Computed values

Calculations on monoclinic YCu₅O₄ (P2/c) with r²SCAN yield a net spin moment of 0.00 μB/atom.

With r²SCAN, we obtain for trigonal Sc₄Ti₂O₃N₃ (P-3m1) a net spin moment of 0.00 μB/atom.

Calculations on trigonal Sc₄B₃Bi (P3m1) with r²SCAN yield a net spin moment of 0.00 μB/atom.

With r²SCAN, we obtain for orthorhombic LiAlTiO₄ (Imma) a net spin moment of 0.00 μB/atom.

Calculations on monoclinic CrVSiO₄F (C2/c) with r²SCAN yield a net spin moment of 0.10 μB/atom.

With r²SCAN, we obtain for Mo2Rh15Pd (P-6m2) a net spin moment of 0.00 μB/atom.

With r²SCAN+rVV10, we obtain for cubic Ag₃Sn₇ (Im-3m) a net spin moment of 0.00 μB/atom.

With r²SCAN+U, we obtain for monoclinic CsFeO₂ (C2/c) a net spin moment of 0.00 μB/atom.

Calculations on tetragonal Tl₂HgS₄ (I-4) with r²SCAN+rVV10 yield a net spin moment of 0.00 μB/atom.

Calculations on orthorhombic Y₂AgNiO₅ (Immm) with r²SCAN+U yield a net spin moment of 0.00 μB/atom.

Calculations on orthorhombic Mg₃WP₄ (Pmn2₁) with r²SCAN+rVV10 yield a net spin moment of 0.00 μB/atom.

With r²SCAN, we obtain for tetragonal Ta₄Si₃ (P4/mbm) a net spin moment of 0.00 μB/atom.

With r²SCAN+U, we obtain for tetragonal MgNi₂O₄ (I4₁/amd) a net spin moment of 0.29 μB/atom.

With r²SCAN, we obtain for ScGaN2 (Pmc21) a net spin moment of 0.00 μB/atom.

Calculations on cubic Zn₃Ge₂Sb₄ (P-43m) with r²SCAN+D4 yield a net spin moment of 0.00 μB/atom.

With r²SCAN+U, we obtain for rhombohedral BaCo₂GeO₆ (R-3c) a net spin moment of 0.00 μB/atom.

Calculations on orthorhombic CuSiO₃ (Pbcm) with r²SCAN+U (remark: the magnetic order is undecided) yield a net spin moment of 0.00 μB/atom.

With r²SCAN, we obtain for orthorhombic SrCu₂F₆ (Pmn2₁) a net spin moment of 0.00 μB/atom.

With r²SCAN, we obtain for Sn3Ge5 (I4/mmm) a net spin moment of 0.00 μB/atom.

Calculations on orthorhombic NaZrON (Pmmn) with r²SCAN+rVV10 yield a net spin moment of 0.00 μB/atom.

With r²SCAN, we obtain for TiCrAs (P-62m) a net spin moment of 0.70 μB/atom.

With r²SCAN, we obtain for monoclinic Zr₃N₄ (C2/m) a net spin moment of 0.00 μB/atom.

With r²SCAN+U+rVV10, we obtain for orthorhombic CuCoO(AsO₄) (Pnnm) a net spin moment of 0.00 μB/atom.

With r²SCAN, we obtain for tetragonal Cu₅ScO₄ (P4/mmm) a net spin moment of 0.00 μB/atom.

Calculations on monoclinic MnFeSi₂ (P2₁) with r²SCAN yield a net spin moment of 0.79 μB/atom.

Calculations on MgCoPdO3 (P21/m) with r²SCAN+U yield a net spin moment of 0.00 μB/atom.

Calculations on triclinic PdRuMoO₆ (P-1) with r²SCAN (remark: the magnetic order is undecided) yield a net spin moment of 0.11 μB/atom.

Calculations on monoclinic Ni₃Te₄ (C2/m) with r²SCAN+rVV10 yield a net spin moment of 0.00 μB/atom.

With r²SCAN, we obtain for YScO2(O2) (P21/c) a net spin moment of 0.00 μB/atom.

Calculations on triclinic VMoS₄F (P1) with r²SCAN+rVV10 (remark: the magnetic order is undecided) yield a net spin moment of 0.15 μB/atom.

With r²SCAN, we obtain for orthorhombic Sc₇Si₃ (Pnma) (remark: the magnetic order is undecided) a net spin moment of 0.07 μB/atom.

With r²SCAN+U, we obtain for rhombohedral LiVF₃ (R3c) a net spin moment of 0.60 μB/atom.